DFT results

| Formula | Case | Method | Remark | Result |
|---|---|---|---|---|
| splitting of surface-bound SiHN(C(CH₃)(NCH₃))(CH₃) into surface-bound SiN(C(CH₃)(NCH₃))(CH₃) and one hydrogen adatom on the Ni-terminated (100) face of δ-phase Ni₂Si (unit cell with b < a < c) | - | RPBE//rev-vdW-DF2 | not checked against measurements; the surface itself rearranges | reaction energy at infinite separation of the adsorbed species -0.26 eV |
| F⁻ formation from gaseous AlFBr₂ by electron-induced ion-pair dissociation, leaving AlBr₂⁺ | - | ωB97M-V//ωB97X-D3(BJ) | not checked against measurements | thermodynamic threshold (T = 0 K) 10.69 eV |
| [MoO₃(OH)]- in aqueous media | tetrahedral, singlet | B3LYP-D4/C-PCM with no outer waters | - | Mo–oxo bond length 1.738 Å; Mo–OH bond length 1.916 Å |
| phosphosilicate glass with one P to eight Si (modelled as Si32P4O74) | reaction Si-O + HBr → Si-Br + H-O of one molecule with one Si-O bond, at one 1.61 Å bond picked as typical, with the attacked Si bonded to 4 O, and the leaving O to 2 Si at an angle of 162° to the bond | transition-state theory on r2SCAN+rVV10 | not checked against measurements; the glass is a bond-switching model; the attacked bond doesn't fully break; no tunnelling or back reaction | log10 of the pre-exponential factor in s⁻¹ at 900 °C, including the zero-point contribution 12.0 |